DFT results

SnZrS2Se2 (space group P2/m) was studied in PBE+D3(BJ), where its calculated E<sub>gap</sub> equals 0.00 eV.

Within r2SCAN+rVV10, ordered Ga<sub>0.5</sub>Al<sub>0.5</sub>Bi (space group No. 115) (remark: doubtful) is found to have an elastic constant C<sub>44</sub> of 25.60 GPa, a Poisson's ratio (Hill) of 0.301, a polycrystalline longitudinal elastic wave velocity v<sub>l</sub> of 3.303 km/s, a transverse wave speed c<sub>T</sub> in a polycrystalline solid of 1.761 km/s and a Debye temperature Θ<sub>D</sub> from the average sound velocity of 185.0 K.

Within GW (G0W0@PBE), GaB<sub>2</sub>N<sub>2</sub>P (space group No. 156) is found to have a calculated lowest direct bandgap of 1.780 eV.

Within PET-MAD-S 1.6 (machine-learned potential), ordered Ga<sub>1.5</sub>Al<sub>0.5</sub>O<sub>3</sub> (space group No. 8) is found to have a cell volume per atom of 10.2 Å³/atom.

In<sub>2</sub>O (space group No. 224) was studied in revPBE, where its calculated E<sub>gap</sub> equals 0.00 eV.

Within GGA-PBE, Ag3CuI4 (space group P-43m) (+2.4% biaxial strain in the (110) plane) is found to have a hole effective mass (harmonic mean over directions) of 0.580 m_0, an energy relative to the unstrained structure of 4.828 meV per atom and an average in-plane normal stress (+ tensile, − compressive) of 0.960 GPa.

Bi<sub>2</sub>Co<sub>2</sub>NbSc (space group No. 160) was studied in PET-OMat-S (machine-learned potential), where its Voigt–Reuss–Hill shear modulus equals 63.13 GPa, its Young's modulus (Voigt–Reuss–Hill average) equals 158.9 GPa, its elastic constant C<sub>11</sub> equals 191.4 GPa, its elastic constant C<sub>12</sub> equals 65.98 GPa, its elastic constant C<sub>13</sub> equals 72.89 GPa and its elastic constant C<sub>33</sub> equals 179.4 GPa.

Within HSEsol, wurtzite InN (under +0.75% shear between [11-20] and [0001]) is found to have a calculated lowest direct bandgap of 0.662 eV. Experimentally, unstrained InN (P63mc) has a band gap of 0.7 eV (approximate).

LiCd (space group R-3m) was studied in MACE-MPA-0 (machine-learned potential), where its cell volume per atom equals 19.7 Å³/atom.

ordered AlP<sub>0.5</sub>As<sub>0.5</sub> (space group No. 160) (-1% isotropic strain within the (0001) plane) was studied in PET-MAD-S 1.6 (machine-learned potential), where its cell volume per atom equals 21.4 Å³/atom.

Ti<sub>5</sub>C<sub>2</sub>N<sub>3</sub> (space group No. 139) was studied in MACE-MPA-0 (machine-learned potential), where its cell volume per atom equals 9.9 Å³/atom.

Within PET-OMat-S (machine-learned potential), BaNCTeCl (space group No. 11) (-2.4% isotropic strain within the (100) plane) is found to have an energy relative to the unstrained structure of 2.672 meV per atom and an average in-plane normal stress (+ tensile, − compressive) of -0.723 GPa.

Within HSE06@PBE, In<sub>4</sub>ZnMgO<sub>8</sub> (space group No. 216) (external pressure of 3 GPa) is found to have a calculated E<sub>gap</sub> of 3.08 eV.

Within PBE0, SrTiO3 (space group Amm2) is found to have a calculated lowest direct bandgap of 4.483 eV. Experiment gives SrTiO3 (cubic perovskite, Pm-3m) a smallest direct gap of 3.75 eV.

Within MACE-MPA-0 (machine-learned potential), Pb<sub>2</sub>Os<sub>3</sub>Gd (space group No. 191) (external pressure of 3 GPa) is found to have a cell volume per atom of 20.5 Å³/atom.

ordered In<sub>0.6</sub>Ga<sub>0.4</sub>Sb (space group No. 160) was studied in r²SCAN, where its calculated E<sub>gap</sub> equals 0.00 eV.

CdHfSb2 (space group P3m1) was studied in MACE-MPA-0 (machine-learned potential), where its minimum optical phonon frequency ω<sub>min</sub> at the Γ point (imaginary modes negative) equals 32.45 1/cm.

Within SevenNet-l3i5 (machine-learned potential), SnGe2Si3N8 (space group C2) is found to have a minimum optical phonon frequency ω<sub>min</sub> at the Γ point (imaginary modes negative) of 119.3 1/cm.

Within GGA-PBEsol, Ag<sub>2</sub>FBr (space group No. 123) is found to have an E<sub>f</sub> of -0.58 eV per atom.

Ta5Nb3C8 (space group R3m) was studied in PET-OMAD-S (machine-learned potential), where its E<sub>f</sub> equals -0.67 eV per atom.

Co<sub>2</sub>VGe (space group No. 225) was studied in GGA-PBE, where its net spin moment equals 0.75 μB per atom.

V<sub>2</sub>TaCN<sub>2</sub> (space group No. 38) (-0.8% isotropic strain within the (001) plane) was studied in GGA-PBE, where its average DOS within approximately ±0.2 eV of the Fermi level equals 0.601 states/eV per atom, its energy relative to the unstrained structure equals 2.928 meV per atom and its average in-plane normal stress (+ tensile, − compressive) equals -6.000 GPa.

Zn<sub>3</sub>Co<sub>3</sub>As<sub>2</sub> (space group No. 25) was studied in MACE-MPA-0 (machine-learned potential) (remark: without LO-TO splitting), where its highest phonon wavenumber at q = 0 (without LO–TO splitting) equals 330 1/cm.

Within GGA-PBE, a two-dimensional (2D) nanosheet of NbAlAs<sub>2</sub>Br<sub>2</sub> (isotropic in-plane strain of -0.8%) (remark: doubtful) is found to have an ionization potential of 5.34 eV.